RPBE gives the (010) surface of SrIrPb2 (Cmcm) (slab: large) a ΔE_CH3* (RPBE) of 0.85 eV. r²SCAN+rVV10 gives LiAs3O8 (P21/c) a calculated density of 5.56 g cm⁻³, an energy relative to competing phases of 48 meV/atom and an E_coh of 4.23 eV/atom. r2SCAN meta-GGA gives the (001) surface of Sr5Ge3 (P4/ncc) a work function of 3.55 eV. r²SCAN+rVV10 predicts that Mg30SiTe32 (Cm, #8) has a calculated density of 3.82 g cm⁻³, an energy relative to competing phases of 28 meV/atom and an E_coh of 3.17 eV/atom. r2SCAN meta-GGA predicts that CuNb3O8 (P21/c, #14) has a K_0 of 141 GPa. r²SCAN+D4 predicts that Lu2YC (P3m1) has an atomic volume of 23.6 Å3/atom. r²SCAN+rVV10 gives Sc5Se6S2(210) (P4332, #212) a surface energy of 0.65 J m⁻². r2SCAN meta-GGA gives Ba2Y2(CN2)5 (C2/m) a formation enthalpy of -0.90 eV/atom.